CrPt3Se8 (space group P2/m), freestanding sheet, layer count 1 / HSE06 (remark: doubtful: this k-mesh is coarse for a metal) / vacuum work function 5.85 eV